Computed values

Compound & observed & Functional & Remark & Valence band offset of the film with respect to the substrate [eV] & Conduction band offset of the film with respect to the substrate [eV] \\
\hline
BiFeO3(11-20)/SnO2(100) heterostructure & - & r2SCAN+rVV10 with HSE06 band edges & - & 0.905 & 1.43 \\
ZrS2(0001)/SrMg2Sb2(0001) heterostructure & - & r2SCAN+rVV10 with HSE06 band edges & - & -1.16 & -0.785 \\
LaOF(100)/SnO2(100) heterostructure & - & r2SCAN+rVV10 with HSE06 band edges & - & 0.489 & 4.03 \\
Al5C3N(0001)/tetragonal PbTiO3(100) heterostructure & - & r2SCAN+rVV10 with HSE06 band edges & - & 1.28 & 0.725 \\
TaBO4(110)/rhombohedral Al2O3(01-12) heterostructure & - & r2SCAN+rVV10 with HSE06 band edges & - & 0.246 & -2.66 \\
Ag2SO4(001)/ZnO(11-20) heterostructure & - & r2SCAN+rVV10 with HSE06 band edges & - & 0.438 & 1.08 \\
In2O3(100)/AgYTe2(001) heterostructure & - & r2SCAN+rVV10 with HSE06 band edges & - & -3.18 & -2.02 \\
SrGeTeO6(11-22)/BaF2(111) heterostructure & - & r2SCAN+rVV10 with HSE06 band edges & - & 1.64 & -1.95 \\
R-3m Ca2PI(0001) on R-3m Bi2Te2Se(0001) & - & r2SCAN+rVV10 with HSE06 band edges & - & -0.107 & 1.92 \\
Cmc21 Bi2SiO5(100) on P2/c GdTaO4(001) & - & r2SCAN+rVV10 with HSE06 band edges & 4f levels left out & 0.262 & -1.60 \\
BaF2(111)/rhombohedral MoS2(0001) heterostructure & - & r2SCAN+rVV10 with HSE06 band edges & - & -3.42 & 4.00 \\
Li2PdO2(001)/Si(100) heterostructure & - & r2SCAN+rVV10 with HSE06 band edges & - & -1.75 & 0.382 \\
c-BN(110)/CdP2(100) heterostructure & - & r2SCAN+rVV10 with HSE06 band edges & - & -2.58 & 1.09 \\
Pnma YF3(111) on F-43m Li2AgSb(110) & - & r2SCAN+rVV10 with HSE06 band edges & - & -8.15 & 1.50 \\
Ia-3 Lu2O3(100) on Fd-3m La2Sn2O7(100) & - & r2SCAN+rVV10 with HSE06 band edges & - & -0.0971 & 1.18 \\
MgS(100)/InNbO4(110) heterostructure & - & r2SCAN+rVV10 with HSE06 band edges & - & 1.93 & 0.892 \\
Te2O5(001)/Ca2Ga2O5(010) heterostructure & - & r2SCAN+rVV10 with HSE06 band edges & - & -1.17 & -1.84 \\
Bi2MgO6(110)/BAs(110) heterostructure & - & r2SCAN+rVV10 with HSE06 band edges & - & -1.56 & -2.25 \\
ScNiBi(110)/GaP(110) heterostructure & - & r2SCAN+rVV10 with HSE06 band edges & - & 1.11 & -0.903 \\
ZnO(10-10)/hexagonal GaN(10-10) heterostructure & the interface of GaN with ZnO: valence band offset = 0.8 eV (GaN's edge is the higher, (0001) face, after Ar+ sputtering, metallic Ga clusters present), conduction band offset = 0.8 eV (GaN's edge is the higher, film, ZnO grown by plasma-enhanced MBE, XPS/UPS) & r2SCAN+rVV10 with HSE06 band edges & - & -0.740 & -1.42 \\
Ar(100)/Ge(100) heterostructure & - & r2SCAN+rVV10 with HSE06 band edges & - & -6.56 & 3.18 \\
P63/mmc YCuO2(11-20) on C2/m Al2O3(100) & - & r2SCAN+rVV10 with HSE06 band edges & - & 1.85 & -0.860 \\
LiF(100)/Ge(110) heterostructure, fit 4 & - & r2SCAN+rVV10 with HSE06 band edges & - & -4.92 & 6.26 \\
Te3SeO8(001)/KCuO2(010) heterostructure & - & r2SCAN+rVV10 with HSE06 band edges & - & -1.82 & -0.849 \\
MgO(100)/GaAs(110) heterostructure & the interface of GaAs with MgO: valence band offset = 4.2 eV (GaAs's edge is the higher, n-type GaAs); the interface of MgO with GaAs: conduction band offset = 2.2 eV (in size, (001) face, MgO on GaAs(001), photoemission) & r2SCAN+rVV10 with HSE06 band edges & - & -1.17 & 4.22 \\
PdSe(001)/CaHBr(001) heterostructure & - & r2SCAN+rVV10 with HSE06 band edges & - & 2.30 & -1.94 \\
Fm-3m CaS(100) on Fd-3m Si(100) & - & r2SCAN+rVV10 with HSE06 band edges & - & -1.85 & 0.433 \\
rhombohedral Al2O3(01-12)/InI(001) heterostructure & - & r2SCAN+rVV10 with HSE06 band edges & - & -3.33 & 3.45 \\
F-43m YNiSb(110) on P42/mnm TiO2(110) & - & r2SCAN+rVV10 with HSE06 band edges & - & 3.07 & 0.0966 \\
AlGaAs2(100) [zincblende (110)]/Bi2S3(100) heterostructure & - & r2SCAN+rVV10 with HSE06 band edges & - & 1.46 & 1.58 \\
InAs(110)/Y2Si2O7(110) heterostructure & - & r2SCAN+rVV10 with HSE06 band edges & - & 3.20 & -3.13 \\
Cu3TaTe4(110)/CuGaSe2(101) heterostructure & - & r2SCAN+rVV10 with HSE06 band edges & - & -0.00130 & 0.268 \\